Computed values

* (C2H6OS)(CH2Cl2) (P-1): HSE calculated direct gap E_g^dir 5.27 eV, calculated band-gap energy (incl. SOC) 5.24 eV
* CaHfGeO5 (C2/c): HSE calculated direct gap E_g^dir 5.62 eV, calculated band-gap energy (incl. SOC) 5.61 eV, calculated smallest same-k valence-to-conduction gap with SOC 5.61 eV
* K3Tb3ThSe8 (R-3m): HSE (remark: 4f levels left out) calculated direct gap E_g^dir 2.75 eV, calculated band-gap energy (incl. SOC) 2.59 eV, calculated smallest same-k valence-to-conduction gap with SOC 2.59 eV
* Sr3MgBr8 (C222): HSE calculated direct gap E_g^dir 5.61 eV, calculated band-gap energy (incl. SOC) 5.57 eV
* CoCr2TiO6 (R3): r2SCAN+U calculated direct gap E_g^dir 2.55 eV
* BaCuP2O7 (P-1): HSE calculated direct gap E_g^dir 4.36 eV
* Ce2NSCl2 (Pmc21): HSE calculated direct gap E_g^dir 0.42 eV
* CuMoO4 (P-1): r2SCAN+U calculated direct gap E_g^dir 2.28 eV